Computed values

Compound & Symmetry & Case & Theory & Computed E$_{gap}$ [eV] \\
\hline
monoclinic PbSSeSn & P2/m & -1.6% biaxial strain in the (010) plane & PBEsol & 0.0 \\